Calculated properties

At the r²SCAN + spin-orbit coupling level, Ti$_{2}$Pt$_{2}$InBi intermetallic (I-42d) (remark: The undoped crystal's own electrons and holes change the coefficient by 10 μV/K or more up to 10¹⁸ per cm³ at 600 K and up to 10¹⁹ at 900 K, and the second set's often at heavier doping and lower temperature too. Those values hang on the gap, and on giving electrons and holes the same relaxation time) shows a S (undoped, τ ∝ 1/DOS, 600 K) of 463 μV K⁻¹ and a S (undoped, τ ∝ 1/DOS, 900 K) of 352 μV K⁻¹.